DFT results

With RPBE on rescaled PBEsol geometries, we obtain for the step edge parallel to [011] between (100) terraces of cubic Co (Fm-3m, No. 225) (non-reconstructed (5 -1 1) vicinal slab, 1 ML step height, 6.1 Å terrace width) (remark: such dipoles came out smaller than the few measured ones) a step dipole moment per period (positive if it lowers the work function) of 0.052 D.